First-principles data

LaPt4Zn2Al (R-3m), (10-10) surface, 4.9 Å film by HSE06 (remark: doubtful: it includes the strain energy of another functional's geometry) → surface energy γ 1.3 J/m²
InGeBr3 (10-11) surface (#148), 12.2 Å slab by PBEsol → surface energy γ 0.1 J/m²
GaAl4N2As3 (11-20) surface (#160), 5.5 Å slab by PET-OMAD-S (machine-learned potential) (remark: doubtful: the cells may differ in a second way, such as a distortion that only some of them made, so their differences needn't come from the stated change) → surface energy γ 0.5 J/m²
NaAlSi (1 0 0) surface (#129), 12.3 Å slab by r²SCAN → surface energy γ 0.7 J/m²
LiCaBi (1 0 0) surface (#62), 7.7 Å slab by rMS-RPBEl (remark: doubtful: it includes the strain energy of another functional's geometry) → surface energy γ 0.7 J/m²
Y6BSe3S2 (0 1 0) surface (#12), 5.9 Å slab by MACE-MPA-0 (machine-learned potential) → surface energy γ 0.8 J/m²
B2 FeSi (1 1 0) surface, 13.5 Å slab by MACE-MPA-0 (machine-learned potential) → surface energy γ 1.7 J/m²
SrLa2 (10-11) surface (#164), 12.4 Å slab by r²SCAN → surface energy γ 0.6 J/m²
Ca5Mg (11-20) surface (#187), 7.6 Å slab by HSE06 (remark: doubtful: it includes the strain energy of another functional's geometry) → surface energy γ 0.5 J/m²
ZrIr (0 0 1) surface (#63), 4.3 Å slab by PBEsol → surface energy γ 2.0 J/m²
FeCo2Pt (1 0 0) surface (#119), 3.6 Å slab by r²SCAN → surface energy γ 2.3 J/m²
LaO2 (0 1 0) surface (#71), 13.2 Å slab by r²SCAN → surface energy γ 0.6 J/m²
SnSi8C (Cm), (010) surface, 7.4 Å film by PET-MAD-S 1.6 (machine-learned potential) → surface energy γ 1.3 J/m²
NbNi4P2 (0 0 1) surface (#136), 8.8 Å slab by PBEsol → surface energy γ 2.4 J/m²
CaAs2 (0 0 1) surface (#62), 15.5 Å slab by HISS (remark: doubtful: it includes the strain energy of another functional's geometry) → surface energy γ 0.7 J/m²
SrPo (Fm-3m), (110) surface, 11.9 Å film by r²SCAN → surface energy γ 0.6 J/m²
TaNi3 (0001) surface (#194), 8.5 Å slab by EAM (force field) → surface energy γ 2.0 J/m²
TaMn2Ge (1 1 0) surface (#225), 8.3 Å slab by PBEsol → surface energy γ 2.3 J/m²
Ba2InO3Br (1 0 0) surface (#129), 10.6 Å slab by r²SCAN → surface energy γ 0.7 J/m²
Sr5Ca2 (C2/m), (010) surface, 8.7 Å film by PET-OMAD-S (machine-learned potential) → surface energy γ 0.3 J/m²
Ta5Mo (P4/mmm), (110) surface, 6.9 Å film by r2SCAN+SOC (remark: doubtful: it includes the strain energy of another functional's geometry) → surface energy γ 2.7 J/m²
Mg13Mn (1 0 0) surface (#12), 12.3 Å slab by PBEsol (remark: not the ground state) → surface energy γ 0.8 J/m²
Pt2AuZn7 (11-20) surface (#156), 4.3 Å slab by r²SCAN → surface energy γ 0.9 J/m²
Mg6Rh2Pd (P-3m1), (10-10) surface, 7.8 Å film by r²SCAN → surface energy γ 1.4 J/m²
Nb2V2CN3 (11-20) surface (#156), 5.8 Å slab by HSE06 (remark: doubtful: it includes the strain energy of another functional's geometry) → surface energy γ 2.4 J/m²
ordered W0.5Mo0.5Si0.5Ge1.5 (0 1 0) surface (#8), 4.9 Å slab by PBEsol → surface energy γ 2.2 J/m²
Mg3VRh4 (P4/mmm), (110) surface, 10.8 Å film by r²SCAN → surface energy γ 1.8 J/m²
SrZrPdTe3 (P21/m), (010) surface, 4.1 Å film by LDA (remark: doubtful: it includes the strain energy of another functional's geometry) → surface energy γ 0.6 J/m²
TiNbAu (0 0 1) surface (#129), 9.2 Å slab by r2SCAN+SOC (remark: doubtful: it includes the strain energy of another functional's geometry) → surface energy γ 1.6 J/m²
Nb2Te3 (1 1 0) surface (#11), 9.5 Å slab by PET-OMat-S (machine-learned potential) → surface energy γ 0.8 J/m²
ordered Hg0.4Zn0.6S0.4Te0.6 (0 1 0) surface (#44), 8.5 Å slab by SevenNet-0 (machine-learned potential) → surface energy γ 0.1 J/m²
NbWMo2 (1 0 0) surface (#71), 6.3 Å slab by optB88-vdW (remark: doubtful: it includes the strain energy of another functional's geometry) → surface energy γ 3.5 J/m²